DFT results

In the lab, Ba0.5Sr0.5TiO3 (alloy, Pm-3m) shows an optical gap of 3.05 eV (film, spin-coated at 5500 rpm on Si, annealed at 850 C, Tauc plot from reflectance). revPBE predicts that BaSrTi2O6 (space group P4mm) (+1.6% uniaxial strain along [110]) has a theoretical band gap of 1.82 eV.
PBEsol predicts that AlIn2GaO6 (space group R3) has a theoretical band gap of 2.04 eV.
GLLB-SC gives GeHfN4Si (space group Pm) a theoretical band gap of 3.64 eV.
LDA gives an ultrathin sheet of Pb2SSe (εxx = +4%, other strain components zero, x ∥ shortest lattice vector) a theoretical band gap of 1.01 eV.